Experiment gives BiOF (P4/nmm) a band gap of 3.64 eV. With HSE06, we obtain for BiOF (space group #62) a calculated band-gap energy of 4.6 eV.